Ni2Ce3B2N3 [#139] by r2SCAN => absorption cross section per particle volume (C_abs/V) for a small sphere immersed in water, 400 to 700 nm 19 μm²/μm³, absorption cross section per particle volume (C_abs/V) for a small sphere immersed in water, 700 to 1350 nm 8.7 μm²/μm³
Ga3Ir2Sr [#63] by r2SCAN => real part of the dielectric function at 633 nm -6.7, ε″(633 nm) 12